transition-state theory on rev-vdW-DF2//r2SCAN+rVV10 run on amorphous HfO2 with 6.7 OH per 100 Å² of surface, reaction [C6H13S]* + HfCl4 → Cl* + [C6H13S]HfCl3 at a full inhibitor layer of hexanethiol (bound by HexSH + OH* → C6H13S* + H2O; 4.2 per nm²), 10 Pa gas pressure, 1.19 nm² cell (remark: not checked against measurements; from a constrained structure, not a true saddle; in the adsorbed product the ligand only bridges to the surface; one patch of a glass that a learned potential made; other bonds change too; the separated products may be too high; the top may be a constrained point on the way into the layer; with estimated vibrations) finished: log10 of the site-normalised net rate (s⁻¹) at 150 °C, parallel reactions not considered = -5.3, log10 of the site-normalised net rate (s⁻¹) at 250 °C, parallel reactions not considered = -4.6, log10 of the site-normalised net rate (s⁻¹) at 350 °C, parallel reactions not considered = -4.0
transition-state theory on rev-vdW-DF2//r2SCAN+rVV10 run on amorphous SiO2 with 4.1 OH per 100 Å² of surface, reaction C4H11O3Si* + H* → Si(nBu)(OH)3 at a full inhibitor layer of butyltrihydroxysilane (bound by Si(nBu)(OH)3 + H* → SiC4H11O2* + H2O; 2.8 per nm²), 1.45 nm² supercell (remark: r2SCAN+rVV10 missed its lab check on layers' densities and losses; a higher saddle may lie on the way; one patch of a glass that a learned potential made; the saddle covers only part of the step; the slab has a lower form) finished: log10 of the site-normalised net rate (s⁻¹) at 150 °C, parallel reactions not considered = -10.7, log10 of the site-normalised net rate (s⁻¹) at 250 °C, parallel reactions not considered = -4.7, log10 of the site-normalised net rate (s⁻¹) at 350 °C, parallel reactions not considered = -0.6, log10 of the site-normalised net rate (s⁻¹) at 450 °C, parallel reactions not considered = 2.1
transition-state theory on HSE06-D3(BJ)//r2SCAN+rVV10 run on amorphous TiO2 with 4.1 OH per 100 Å² of surface, reaction O-H* + MoO2Cl2 → O-MoO2Cl* + HCl at a full inhibitor layer of aniline (bound by aniline + OH* → C6H6N* + H2O; 2.7 per nm²), 10 Pa gas pressure, 1.46 nm² cell (remark: not checked against measurements; one patch of a glass that a learned potential made; with estimated vibrations) finished: log10 of the site-normalised net rate (s⁻¹) at 250 °C, parallel reactions not considered = 4.2, log10 of the site-normalised net rate (s⁻¹) at 400 °C, parallel reactions not considered = 4.2, log10 of the site-normalised net rate (s⁻¹) at 550 °C, parallel reactions not considered = 4.1
transition-state theory on HSE06-D3(BJ)//r2SCAN+rVV10 run on amorphous Si3N4 with 4.3 NH2 and 4.3 NH per nm², reaction [C2H3O2]* + Ru(cymene)(chd) → [C2H3O2]Ru(cymene)* + chd (Ru(cymene)(chd) = (1,3-cyclohexadiene)(p-cymene)ruthenium) at a full inhibitor layer of acetic acid (bound by AcOH + NH2* → C2H3O2* + NH3; 4.3 per nm²), less one molecule per cell,, 1.16 nm² cell, gas at 10 Pa (remark: not checked against measurements; from a constrained structure, not a true saddle; its edge-sharing tetrahedra may be unusually reactive; one patch of a glass that a learned potential made; the slab has a lower form; the true top may be higher; with estimated vibrations) finished: log10 of the site-normalised net rate (s⁻¹) at 150 °C, parallel reactions not considered = -28.8, log10 of the site-normalised net rate (s⁻¹) at 250 °C, parallel reactions not considered = -23.5, log10 of the site-normalised net rate (s⁻¹) at 350 °C, parallel reactions not considered = -19.8
transition-state theory on rev-vdW-DF2//r2SCAN+rVV10 run on bare TiN(100), reaction WF6 → WF5* + F* at a full inhibitor layer of bis(dimethylamino)dimethylsilane (bound by SiMe2(NMe2)2 → SiC4H12N* + C2H6N*; 1.1 per nm²), 1.78 nm² cell, gas at 10 Pa (remark: not checked against measurements; with estimated vibrations) finished: log10 of the site-normalised net rate (s⁻¹) at 250 °C, parallel reactions not considered = 4.1, log10 of the site-normalised net rate (s⁻¹) at 400 °C, parallel reactions not considered = 4.1, log10 of the site-normalised net rate (s⁻¹) at 550 °C, parallel reactions not considered = 4.0
transition-state theory on optB88-vdW//r2SCAN+rVV10 run on clean ruthenium (0001) surface, reaction Ru(tmm)(CO)3 → Ru(tmm)(CO)2* + CO* (Ru(tmm)(CO)3 = tricarbonyl(trimethylenemethane)ruthenium) at a full inhibitor layer of iodoethane (bound by EtI → C2H4* + I* + ½ H2; 2.5 per nm²), less one molecule per cell,, 10 Pa gas pressure, 1.57 nm² cell (remark: not checked against measurements; from a constrained structure, not a true saddle; the inhibitors move aside, over an unknown barrier; the product can fall back, so it assumes a further step that takes 1 s; with estimated vibrations) finished: log10 of the site-normalised net rate (s⁻¹) at 150 °C, parallel reactions not considered = -1.8, log10 of the site-normalised net rate (s⁻¹) at 250 °C, parallel reactions not considered = -1.5, log10 of the site-normalised net rate (s⁻¹) at 350 °C, parallel reactions not considered = -1.2
transition-state theory on r2SCAN+rVV10 run on clean tungsten (110) surface, reaction Ru(tmm)(CO)3 → C7H5O3Ru* + H* (by C-H scission; Ru(tmm)(CO)3 = tricarbonyl(trimethylenemethane)ruthenium) at a full inhibitor layer of butylphosphonic acid (bound by BuPO3H2 → PC4H10O3* + ½ H2; 5.4 per nm²), less one molecule per cell,, 10 Pa gas pressure, 1.48 nm² cell (remark: not checked against measurements; an unconfirmed saddle; assumes that the H is carried off; the reference layer relaxed to a lower form; with estimated vibrations) finished: log10 of the site-normalised net rate (s⁻¹) at 150 °C, parallel reactions not considered = -17.0, log10 of the site-normalised net rate (s⁻¹) at 250 °C, parallel reactions not considered = -14.4, log10 of the site-normalised net rate (s⁻¹) at 350 °C, parallel reactions not considered = -12.6
transition-state theory on rev-vdW-DF2//r2SCAN+rVV10 run on Si(100)-(2×1) with two Cl per dimer, one on each dimer atom, reaction Mo(CO)6 → Mo(CO)5* + CO, 10 Pa gas pressure, 1.18 nm² cell (remark: this method missed its lab check on sticking probabilities) finished: log10 of the site-normalised net rate (s⁻¹) at 150 °C, parallel reactions not considered = -15.0, log10 of the site-normalised net rate (s⁻¹) at 250 °C, parallel reactions not considered = -12.0, log10 of the site-normalised net rate (s⁻¹) at 350 °C, parallel reactions not considered = -9.9, log10 of the site-normalised net rate (s⁻¹) at 450 °C, parallel reactions not considered = -8.3
transition-state theory on HSE06-D3(BJ)//r2SCAN+rVV10 run on amorphous Al2O3 with 7.2 OH per 100 Å² of surface, reaction O-H* + BuCHCH2 → O-(BuCHCH2·H)* (BuCHCH2 = 1-hexene), 10 Pa gas pressure, 1.11 nm² cell (remark: r2SCAN+rVV10 missed its lab check on sticking probabilities; one patch of a glass that a learned potential made; the product can fall back, so it assumes a further step that takes 1 s; the slab has a lower form) finished: log10 of the site-normalised net rate (s⁻¹) at 150 °C, parallel reactions not considered = -12.0, log10 of the site-normalised net rate (s⁻¹) at 250 °C, parallel reactions not considered = -10.1, log10 of the site-normalised net rate (s⁻¹) at 350 °C, parallel reactions not considered = -8.9, log10 of the site-normalised net rate (s⁻¹) at 450 °C, parallel reactions not considered = -9.0
transition-state theory on r2SCAN+rVV10 run on bare C54-TiSi2(001), reaction Hf(NMe2)4 → C8H23HfN4* + H* (by C-H scission; Hf(NMe2)4 = tetrakis(dimethylamido)hafnium) at a full inhibitor layer of butanethiol (bound by BuSH → C4H9S* + H*; 5.1 per nm²), 1.57 nm² cell, gas at 10 Pa (remark: not checked against measurements; a higher saddle may lie on the way; a product has no bond to the surface, and might desorb; an unconfirmed saddle; the slab has a lower form; with estimated vibrations) finished: log10 of the site-normalised net rate (s⁻¹) at 150 °C, parallel reactions not considered = -40.2, log10 of the site-normalised net rate (s⁻¹) at 250 °C, parallel reactions not considered = -33.9, log10 of the site-normalised net rate (s⁻¹) at 350 °C, parallel reactions not considered = -29.6
transition-state theory on rev-vdW-DF2//r2SCAN+rVV10 run on clean copper (100) surface, reaction HfCl4 → HfCl3* + Cl* at a full inhibitor layer of aniline (bound by aniline → C6H6N* + ½ H2; 3.9 per nm²), less one molecule per cell,, 10 Pa gas pressure, 1.01 nm² cell (remark: not checked against measurements; the product can fall back, so it assumes a further step that takes 1 s; with estimated vibrations) finished: log10 of the site-normalised net rate (s⁻¹) at 150 °C, parallel reactions not considered = -5.9, log10 of the site-normalised net rate (s⁻¹) at 250 °C, parallel reactions not considered = -4.6, log10 of the site-normalised net rate (s⁻¹) at 350 °C, parallel reactions not considered = -4.6
transition-state theory on rev-vdW-DF2//r2SCAN+rVV10 run on Cu2O(100) with 5.6 bridging OH per nm² (a model of copper's native oxide), reaction HfCl4 → HfCl3* + Cl* at a full inhibitor layer of (dimethylamino)trimethylsilane (bound by SiMe3(NMe2) + H* → SiC3H9* + C2H7N; 2.8 per nm²), less one molecule per cell,, 1.43 nm² cell, gas at 10 Pa (remark: not checked against measurements; from a constrained structure, not a true saddle; the product can fall back, so it assumes a further step that takes 1 s; with estimated vibrations) finished: log10 of the site-normalised net rate (s⁻¹) at 150 °C, parallel reactions not considered = 2.3, log10 of the site-normalised net rate (s⁻¹) at 250 °C, parallel reactions not considered = 1.1, log10 of the site-normalised net rate (s⁻¹) at 350 °C, parallel reactions not considered = -1.0
transition-state theory on optB88-vdW//r2SCAN+rVV10 run on amorphous MoO3 with 4.1 OH per nm² (a model of molybdenum's native oxide), reaction Si(nPr)(OMe)3 → Si(nPr)(OMe)2* + OMe* (Si(nPr)(OMe)3 = trimethoxy(propyl)silane), 1.46 nm² cell, gas at 10 Pa (remark: r2SCAN+rVV10 missed its lab check on sticking probabilities; from a constrained structure, not a true saddle; one patch of a glass that a learned potential made; the product can fall back, so it assumes a further step that takes 1 s; with estimated vibrations) finished: log10 of the site-normalised net rate (s⁻¹) at 150 °C, parallel reactions not considered = 0.6, log10 of the site-normalised net rate (s⁻¹) at 250 °C, parallel reactions not considered = -2.5, log10 of the site-normalised net rate (s⁻¹) at 350 °C, parallel reactions not considered = -4.7, log10 of the site-normalised net rate (s⁻¹) at 450 °C, parallel reactions not considered = -6.3
transition-state theory on rev-vdW-DF2//r2SCAN+rVV10 run on bare Rh(111), reaction MoCl5 → MoCl4* + Cl*, 0.99 nm² cell, gas at 10 Pa (remark: this method missed its lab check on sticking probabilities; its electronic state is in doubt; r2SCAN+rVV10's magnetism here may be an artefact; the product can fall back, so it assumes a further step that takes 1 s) finished: log10 of the site-normalised net rate (s⁻¹) at 150 °C, parallel reactions not considered = 3.2, log10 of the site-normalised net rate (s⁻¹) at 250 °C, parallel reactions not considered = 2.6, log10 of the site-normalised net rate (s⁻¹) at 350 °C, parallel reactions not considered = 2.2, log10 of the site-normalised net rate (s⁻¹) at 450 °C, parallel reactions not considered = 1.9
transition-state theory on optB88-vdW//r2SCAN+rVV10 run on clean molybdenum (110) surface, reaction Mo(CO)6 → Mo(CO)5* + CO* at a full inhibitor layer of acetylacetone (enol) (bound by Hacac → C5H7O2* + ½ H2; 3.3 per nm²), 10 Pa gas pressure, 1.54 nm² cell (remark: not checked against measurements; a by-product's leaving isn't counted; from a constrained structure, not a true saddle; the product can fall back, so it assumes a further step that takes 1 s; with estimated vibrations) finished: log10 of the site-normalised net rate (s⁻¹) at 150 °C, parallel reactions not considered = -19.5, log10 of the site-normalised net rate (s⁻¹) at 250 °C, parallel reactions not considered = -18.7, log10 of the site-normalised net rate (s⁻¹) at 350 °C, parallel reactions not considered = -18.1
transition-state theory on r2SCAN+rVV10 run on hydroxylated ZrO2(-111) in the monoclinic phase, with 4.5 bridging OH/nm², reaction O-H* + HfCl4 → O-HfCl3* + HCl, 10 Pa gas pressure, 1.33 nm² cell (remark: this method missed its lab check on sticking probabilities; a higher saddle may lie on the way; an unconfirmed saddle; includes a rearrangement of the surface; the saddle covers only part of the step; the saddle may be that of another motion; with estimated vibrations) finished: log10 of the site-normalised net rate (s⁻¹) at 150 °C, parallel reactions not considered = -1.7, log10 of the site-normalised net rate (s⁻¹) at 250 °C, parallel reactions not considered = 1.6, log10 of the site-normalised net rate (s⁻¹) at 350 °C, parallel reactions not considered = 3.6, log10 of the site-normalised net rate (s⁻¹) at 450 °C, parallel reactions not considered = 4.0